Simulation summary

| Formula | Space group | Theory | Net moment [μB/atom] |
|---|---|---|---|
| Be3As2 | I41/acd, No. 142 | r2SCAN | 0.00 |
| Rh4CaSrAs4 | P4/mmm, No. 123 | r2SCAN | 0.00 |
| Bi2Ba5O6I4 | C2/m, No. 12 | r2SCAN+rVV10 | 0.00 |
| Tl2SiSe3 | P-1, No. 2 | r2SCAN+rVV10 | 0.00 |